Simulation summary

Crystal; Symmetry; Case; observed; Theory; Remark; Workfunction [eV]
Zn₂Al₇; P-31m, trigonal; (10-10) facet, film 8.5 angstroms in thickness; -; r2SCAN+D3(BJ); -; 3.89
YbNi₂P₂; I4/mmm, tetragonal; (100) facet, film 9.6 angstroms in thickness; -; DFT-PBEsol; -; 4.09
Ti₄CrGa₃; I4/mmm, tetragonal; (100) facet, film 8.5 angstroms in thickness; -; hybrid DFT (HSE06); -; 4.63
YHf₂Rh₃; P4/mmm, tetragonal; (101) facet, film 9.2 angstroms in thickness; -; DFT (r2SCAN); -; 3.61
Nb₃Cu₂; I4/mmm, tetragonal; (110) facet, film 6.9 angstroms in thickness; -; DFT-PBEsol; -; 4.60
Ta7Mo; R-3m; (11-20) surface, 11.5 Å film; -; DFT-PBEsol; -; 4.81
Ir₄Co; R-3m, rhombohedral; (0001) facet, film 10.8 angstroms in thickness; -; DFT (r2SCAN); -; 5.53
chromium aluminum carbide; R-3m, rhombohedral; (11-20) facet, film 8.4 angstroms in thickness; -; DFT (LDA); -; 3.93
NbW2S3Te3; Cm; sheet, 2 layers; -; DFT (r2SCAN); doubtful; 5.00
Ag₄Al; I4/m, tetragonal; (100) facet, film 9.5 angstroms in thickness; -; DFT (LDA); -; 4.46
CrMoAs₂; Pmc2₁, orthorhombic; (110) facet, film 14.5 angstroms in thickness; -; DFT-PBEsol; doubtful; 4.88
Rh2Ni3; Immm; (001) surface, 19.2 Å film; -; HSE12s; doubtful: the cells may be in different spin or electronic states, so their differences needn't come from the stated change; 4.11
hcp tin; -; (11-20) facet, film 10.1 angstroms in thickness; Sn (β, tetragonal, I41/amd): work function 4.38 eV (photoelectric); DFT-PBEsol; -; 4.03
Co₂PtNi₂; -; (110) slab, thickness: approx. 7 Å, indexing: ordered cell, substitution: Al for outermost Pt; -; hybrid DFT (HSE06); doubtful: the cells may be in different spin or electronic states, so their differences needn't come from the stated change; 4.32
La₆Ag₅Al; Cmmm, orthorhombic; (100) facet, film 7.9 angstroms in thickness; -; hybrid DFT (HSE06); -; 3.01
Rh₂Ni; P-3m1, trigonal; (10-10) facet, film 4.6 angstroms in thickness; -; hybrid DFT (HSE06); doubtful; 4.73
BaY₂S₃; P-3m1, trigonal; (10-10) facet, film 13.8 angstroms in thickness; -; optPBE-vdW; -; 3.71
BaPt4In6; I-42m; (001) surface, 14.9 Å film; -; DFT (r2SCAN); -; 3.97
Ti5O2; C2/c; (001) surface, 10.7 Å film; -; r2SCAN+rVV10; -; 3.13
B2 ScPt; -; (110) facet, film 11.5 angstroms in thickness; -; DFT (r2SCAN); -; 3.61
ScFeC₂; P4/nmm, tetragonal; (100) facet, film 8.3 angstroms in thickness; -; DFT-PBEsol; -; 3.97
Sc₂Ni₆Si; -; (0001) slab, thickness: approx. 11 Å, indexing: ordered cell, substitution: Pt for outermost Ni; -; DFT (r2SCAN); -; 4.72
Au₈In; C2/m, monoclinic; (100) facet, film 8.6 angstroms in thickness; -; DFT (LDA); -; 5.09
Sc₃Hf₂ZrN₆; C2/m, monoclinic; (010) facet, film 4.8 angstroms in thickness; -; r2SCAN+SOC; -; 2.87